[r2SCAN with HSE06 band edges] LaPt5 deposited on Ga2AsSb(001) (remark: this method failed its lab check): Schottky barrier Φ_n = 0.19 eV, Schottky barrier Φ_p = 0.22 eV
[r2SCAN with HSE06 band edges] RhSn2 deposited on ZnO(000-1) (remark: this method failed its lab check): Schottky barrier Φ_n = 0.32 eV, Schottky barrier Φ_p = 2.18 eV
[r2SCAN with HSE06 band edges] HfOs on N-terminated diamond(001) (remark: this method failed its lab check): Schottky barrier Φ_n = 3.28 eV, Schottky barrier Φ_p = 2.02 eV
[r2SCAN+rVV10 with HSE06 band edges] Hf2S(0001)/Li3PO4(100) Schottky contact (remark: this method failed a lab check: a barrier's change between two metals on one substrate): Schottky barrier Φ_n = 2.60 eV, Schottky barrier Φ_p = 5.37 eV
[r2SCAN+rVV10 with HSE06 band edges] Sn(100) on Sr-ended SrZrO3(010) (orthorhombic perovskite structure): Schottky barrier Φ_n = 1.58 eV
[r2SCAN+rVV10 with HSE06 band edges] P4/mmm BaNb4O6(001) on P-4m2 AlInP2(100) [zincblende (110)] (remark: this method failed a lab check: a barrier's change between two metals on one substrate): Schottky barrier Φ_n = 1.10 eV, Schottky barrier Φ_p = 1.09 eV
[r2SCAN+rVV10 with HSE06 band edges] I4/mcm W2B(101) on I-42m Cu2HgSiTe4(110) (remark: this method failed a lab check: a barrier's change between two metals on one substrate): Schottky barrier Φ_n = 0.27 eV, Schottky barrier Φ_p = 0.42 eV
[r2SCAN+rVV10 with HSE06 band edges] CaAg(010)/CuAlS2(110) Schottky contact (remark: this method failed a lab check: a barrier's change between two metals on one substrate): Schottky barrier Φ_n = 1.23 eV, Schottky barrier Φ_p = 1.90 eV